Computed values

When Ti substituting for Sc (site 1 of 2) in YSc2InN4 (P4mm) (1 in 8) is calculated with RPBE (remark: doubtful), the cell spin magnetic moment is 0.476 μB and the highest spin magnetic moment among all atomic sites is 0.200 μB. We ran r2SCAN+rVV10 on Hf replacing La in LaLuF6 (P2/m) (site fraction 1/4) and found that its cell spin magnetic moment is 1 μB and its highest spin magnetic moment among all atomic sites is 0.353 μB.